Task: estimate the PBEsol result for VPt$_{5}$Ni$_{6}$ in Immm, #71.
Answer: electronic density of states near the Fermi level (within about 0.4 eV) 1.392 states/eV per atom

Q: What does r²SCAN+rVV10 give for a neutral Zr-on-Bi antisite (site 2 of 2) in CaBi2ZrO6 in R3 (30-atom cell, from the pure elements)?
A: The formation energy E$_{f}$ is -5.32 eV.

Q: What does rVV10 give for a nanosheet of PVS$_{4}$ in C2/m, #12 (2 layers)?
A: The workfunction is 5.30 eV.

Task: estimate the LDA result for Ga substituting for Mg (site 2 of 5) in Mg14InSn in P4/mmm (1 in 28).
Answer: electronic density of states near the Fermi level (within about 0.4 eV) 0.368 states/eV per atom

Task: estimate the HSE06 result for a (101)-oriented slab of CoIn$_{2}$ (about 8 Å thick, with Fe for the outermost Co).
Answer: net magnetization 0.67 Bohr magnetons per atom

Q: What does r2SCAN give for a neutral Mg vacancy (V$_\text{Mg}$) in MgZr$_{2}$Pt$_{2}$ in P4/mbm, #127 (30-atom cell, from the pure elements)?
A: The formation energy E$_{f}$ is 2.17 eV.

Task: estimate the v2-sregTM result for a sheet of InSiS3.
Answer: valence band maximum below the vacuum level 6.16 eV

Task: estimate the rVV10 result for substitutional Cu on the Sn site (Cu$_\text{Sn}$) in BaCrSn$_{2}$F$_{8}$ in P-1, #2 (1 in 6).
Answer: M$_{tot}$ per cell 11 μB and largest local spin magnetic moment μ$_{spin}$ 3.058 μB